Simulation summary

Formula	Space group	Case	Functional	Result
B4 zinc monoxide	-	Re(Zn) center, charge +2, spin 3/2, about Cs symmetry, nucleus: Zn with 4 O at 1.96 to 2.07 Å, 3.47 Å from the atom with the most spin, mean of 2 alike	r²SCAN on HSE06 geometries	quadrupole coupling eQVzz/h of ⁶⁷Zn 11.5 MHz; net spin on the atom (in its Voronoi cell) 0.009 electrons
beta-gallium sesquioxide	C2/m	Ti(Ga)–Zn(Ga), charge +1, spin 1/2, on the Ga site with 4 O at a mean 1.84 Å and the Ga site with 6 O at a mean 2.00 Å, about C1 symmetry, nucleus: Zn with 4 O at 1.90 to 1.99 Å, part of the defect, 1.99 Å from the atom with the most spin	PBEsol on HSE06 geometries	quadrupole coupling eQVzz/h of ⁶⁷Zn 18.8 MHz; net spin on the atom (in its Voronoi cell) 0.012 electrons
tetragonal rutile tin(IV) oxide	-	Zn(Sn)–Zn(Sn), charge -3, spin 1/2, about Cs symmetry, nucleus: Zn with 6 O at 2.05 to 2.21 Å, part of the defect, 2.21 Å from the atom with the most spin	HSE06	quadrupole coupling eQVzz/h of ⁶⁷Zn 8.66 MHz; field-gradient asymmetry η 0.40; net spin on the atom (in its Voronoi cell) -0.003 electrons; net s spin on the atom (in its PAW sphere) -0.002 electrons; net p spin on the atom (in its PAW sphere) -0.003 electrons; net d spin on the atom (in its PAW sphere) 0.002 electrons
α-gallium mononitride	-	Li(Ga)–Zn(Ga), charge -1, spin 1, about Cs symmetry, nucleus: Zn with 4 N at 2.00 to 2.03 Å, part of the defect, 3.29 Å from the atom with the most spin	DD-PBE0 on HSE06 geometries	quadrupole coupling eQVzz/h of ⁶⁷Zn 12.7 MHz; net spin on the atom (in its Voronoi cell) 0.022 electrons
InGaZnO4 (indium gallium zinc oxide)	P2/m	Sn(Ga)–Zn(Ga), Ga and Zn ordered in rows, charge +1, spin 1/2, about C1 symmetry, nucleus: Zn with 4 O at 1.95 to 2.11 Å, part of the defect, 2.11 Å from the atom with the most spin	DD-PBE0 on HSE06 geometries	quadrupole coupling eQVzz/h of ⁶⁷Zn 21.5 MHz; net spin on the atom (in its Voronoi cell) -0.003 electrons
α-aluminum(III) oxide	-	Zn(Al)–V(O), charge 0, spin 1/2, about C1 symmetry, nucleus: Zn with 4 O at 1.96 to 2.17 Å, part of the defect and with the most spin	HSE06	quadrupole coupling eQVzz/h of ⁶⁷Zn 25.2 MHz; field-gradient asymmetry η 0.37; net spin on the atom (in its Voronoi cell) 0.271 electrons; net s spin on the atom (in its PAW sphere) 0.051 electrons; net p spin on the atom (in its PAW sphere) 0.055 electrons; net d spin on the atom (in its PAW sphere) 0.012 electrons
wurtzite AlN	P63mc	Ca on Al's site next to Zn on Al's site, charge 0, spin 1, about C1 symmetry, nucleus: Zn with 4 N at 1.98 to 2.04 Å, part of the defect, 3.96 Å from the atom with the most spin	DD-PBE0 on HSE06 geometries	quadrupole coupling eQVzz/h of ⁶⁷Zn 22.2 MHz; net spin on the atom (in its Voronoi cell) 0.024 electrons